First-principles data

compound	space group	system	theory	result
ordered YSc2.5In0.5N4	C2/m, #12	-	SCAN0	calculated maximum gap around the Fermi energy 2.313 eV; calculated ε(lowest unoccupied) − ε(highest occupied) 2.313 eV
In3PtY4	-	film, in (110) orientation,, about 10 Å thick (on the ordered crystal's own axes), with Sc for the outermost Y	HSE	calculated band gap 0.00 eV
Al2BAs3	-	film, in (010) orientation,, about 11 Å thick (on the ordered crystal's own axes), with P for the outermost As	HSE	VBM depth below vacuum 5.10 eV
CrAgTe2(11-20) surface	R-3m, #166	3.9 Å film	MACE-MPA-0 (machine-learned potential)	E_surf 0.27 J m-2